Computed values

Calculations on the reaction Ni(CH2CHCH2)(Cp)* → Ni(CH2CCH2)(Cp)* + H* on Si-terminated NiSi2(111) precovered with 5.2 CH3 per nm² (supercell area of 1.15 nm²) with RPBE//rev-vdW-DF2 (remark: DFT didn't follow the whole path; the clean surface's value is doubtful) yield a transition-state destabilisation relative to the clean surface, both energies referenced to the gas (positive = less stable) of 2.78 eV.